1. SrCaCuAl (#8): HSE density of states within about 0.4 eV of the Fermi energy 0.680 states/eV per atom
2. monoclinic arsenic triselenide (#14), -1% uniaxial strain along [001]: r²SCAN+D3(BJ) lowest Γ-point phonon frequency excluding acoustic modes (imaginary reported as negative) 18.69 cm^-1